With DFT-r2SCAN, we obtain for H_i in amorphous InGaZnO4 generated with a cooling rate of 3 K/ps (two H–Zn bonds (1.64 Å, 1.76 Å), first O neighbour of H at 2.54 Å, defect in the -1 charge state) (remark: a learned potential made the glass; this method's wavenumbers just missed their lab check) a highest H vibrational frequency in the harmonic approximation of 1491 cm⁻¹ and a QTAIM charge of H of -0.42 e. Calculations on an O atom (bonded to 2 In and 1 Zn at 1.93 to 2.08 Å) in amorphous In-Ga-Zn oxide (In:Ga:Zn = 10:1:1) (defect-free, quenched sample 4) with LAK on r2SCAN geometries (remark: such values missed their lab check; a learned potential made the glass) yield a ¹⁷O C_Q of 4.27 MHz. Calculations on the reaction Ru(tmm)(CO)3 → Ru(tmm)(CO)2* + CO (Ru(tmm)(CO)3 = tricarbonyl(trimethylenemethane)ruthenium) at a full inhibitor layer of acetylacetone (enol) (bound by Hacac + OH* → C5H7O2* + H2O; 3.6 per nm²), less one molecule per cell, on amorphous Al2O3 with 7.2 OH per nm² (1.11 nm² cell, gas at 10 Pa) with transition-state theory on rev-vdW-DF2//r2SCAN+rVV10 (remark: not checked against measurements; an unconfirmed saddle; one patch of a glass that a learned potential made; the slab has a lower form; with estimated vibrations) yield a log₁₀ of the net reaction rate per surface site (s⁻¹) at 150 °C, side reactions ignored of -24.0, a log₁₀ of the net reaction rate per surface site (s⁻¹) at 250 °C, side reactions ignored of -19.4 and a log₁₀ of the net reaction rate per surface site (s⁻¹) at 350 °C, side reactions ignored of -16.3. With rev-vdW-DF2//r2SCAN+rVV10, we obtain for the reaction Cu(tfac)* + Htfac(g) → Cu(tfac)2* + 0.5 H2(g) (tfac = trifluoroacetylacetonate) at the added Cu atom (originally bonded to 3 Cu) on (111) surface of copper with one adatom (A = 1.37 nm² per surface cell) (remark: not checked against measurements; a state may be metastable; crowded by its periodic images) an energy of reaction for ligand uptake of -0.13 eV. Calculations on the reaction O-H* + HfCp(NMe2)3 → O-Hf(C5H5)(NMe2)2* + HNMe2 (HfCp(NMe2)3 = (cyclopentadienyl)tris(dimethylamido)hafnium) at a full inhibitor layer of pivalic acid (bound by tBuCOOH + OH* → C5H9O2* + H2O; 3.3 per nm²), less one molecule per cell, on OH-terminated amorphous HfO2 (6.7 OH nm⁻²) (A = 1.19 nm², P = 10 Pa) with transition-state theory on rev-vdW-DF2//r2SCAN+rVV10 (remark: not checked against measurements; one patch of a glass that a learned potential made; with estimated vibrations) yield a log10 of the surface reaction rate constant relative to the adsorbed state, k in s⁻¹, T = 250 °C of -15.3. Calculations on the reaction O-H* + MoO2Cl2 → O-MoO2Cl* + HCl (first ligand exchange) on hydroxylated anatase TiO2(001) surface with a terminal OH density of 4.7 nm⁻² (lateral cell area of 1.28 nm²) with transition-state theory on r2SCAN+rVV10 (remark: this method missed its lab check on barriers; a more strongly bound state lies off this path; the products lie above the transition state) yield a common logarithm of the rate constant in s⁻¹ for the adsorbed reactant to cross the barrier at 100 °C of 5.5, a common logarithm of the rate constant in s⁻¹ for the adsorbed reactant to cross the barrier at 200 °C of 6.9, a common logarithm of the rate constant in s⁻¹ for the adsorbed reactant to cross the barrier at 300 °C of 7.9 and a common logarithm of the rate constant in s⁻¹ for the adsorbed reactant to cross the barrier at 400 °C of 8.5. Calculations on the band of the antisymmetric C-H stretch of CH3 bonded to Si (2 modes per cell) at the reacting site after the step SiH3CH3(g) → SiH2CH3* + H* (at neighbouring atoms of two dimers in one row (bare Si and bare Ge)) on clean Si(001)-2×1 (2.4 nm² cell) with DFT-PBEsol (remark: not checked against measurements; the product may have lower forms) yield an infrared band strength per cell for out-of-plane polarisation of 0.0 km/mol. Calculations on the aqueous cleavage of the Ge-Ge bond of GeH2F-GeH3 (a cluster model of germanium) by F⁻ (3 further explicit waters, etchant at 1 mol/L, direct path with no adduct) with r2SCAN-D4/SMD//B3LYP-D4 (remark: this method missed its lab check; ωB97M-V's barriers for Ge and SiGe are far above those from measured etch rates) yield a Δ‡G at 25 °C (greatest increase from the reactants or any preceding local minimum) of 122.9 kJ/mol and a log10 of the per-bond transition state theory rate in s⁻¹ at 25 °C in 1 M etchant of -8.7. Calculations on La-doped m-Hf0.5Zr0.5O2 (P21/c), 6.25 cat% La, with 1.56% compensating O vacancies (in-plane cell vectors of the polar phase's (111) plane scaled by +1% biaxial strain, own orientation of lowest energy, one special quasi-random Hf15Zr15La2O63 cell) with HSE06 on r2SCAN+rVV10 geometries (remark: not checked against measurements) yield a highest occupied level relative to that of the polar Pca2_1 film, aligned at the anions of -0.06 eV and a ΔEC relative to the polar Pca21 film (aligned at the anions) of -0.03 eV. With PBEsol ΔSCF on r2SCAN+rVV10 geometries, we obtain for a B atom (bonded to 4 H and B, and to Ti of the surface) of intact adsorbed B2H6 on bare (001) surface of C54-TiSi2 (at a coverage of 0.64/nm²) (remark: not checked against measurements; the thin slab distorts; the surface is metastable, as it has a lower form; at best metastable, as a reacted form is lower) a B 1s CLS (reference: B bonded to 4 H and B in B2H6 gas, adsorbate-free surface WF added) of -3.16 eV. With HSE06 on r2SCAN geometries, we obtain for an O atom (bonded to 2 In, 1 Ga and 1 Zn; 3.26 Å from the defect) at interstitial H (charge -1; as H on metal; nearest metals Zn at 1.5 Å, Ga at 2.1 Å, In at 2.6 Å, In at 3.2 Å and Ga at 3.5 Å) in amorphous In-Ga-Zn oxide (In:Ga:Zn = 2:1:1) (remark: such values missed their lab check; a learned potential made the glass; usually not the lowest form at this charge) a ¹⁷O C_Q of -4.11 MHz. With harmonic transition-state theory on optB88-vdW//rev-vdW-DF2, we obtain for surface decomposition of CH3CH(CH3)NCHC* to CH3C(CH3)NCHC* + H* on the Si termination of NiSi2(111) (remark: the same calculation in rev-vdW-DF2 missed its lab check on barriers) a log10 kf(200 °C) in s⁻¹ of 0.1, a log10 kf(300 °C) in s⁻¹ of 2.3, a log10 kf(400 °C) in s⁻¹ of 3.8 and a log10 kb (s⁻¹ per site, unit coverages) at 300 °C of 8.2.